HSEsol predicts that cubic cesium zirconium chloride [Fm3̄m, No. 225] has a magnetic moment of 0.00 μB per atom.